zinc-blende GaAs in F-43m, Nb on Ga's site, charge +1, 1 unpaired electron, no free-carrier scattering, 1e20 defects/cm³ by r²SCAN + T-matrix and Boltzmann transport (remark: this method missed its lab check on dopants that give free carriers; leaves out scattering by the defect's spin or reorientation; sensitive to a small gap between the defect's levels) → avg. phonon-defect scattering rate (ΔM only, f = 0.5 THz) 0.0012 ns⁻¹, avg. phonon-defect scattering rate (ΔM only, f = 1 THz) 0.026 ns⁻¹, avg. phonon-defect scattering rate (ΔM only, f = 1.5 THz) 0.24 ns⁻¹, avg. phonon-defect scattering rate (ΔM only, f = 2 THz) 2.3 ns⁻¹, avg. phonon-defect scattering rate (ΔM only, f = 3 THz) 3.4 ns⁻¹, avg. phonon-defect scattering rate (ΔM only, f = 4 THz) 0.63 ns⁻¹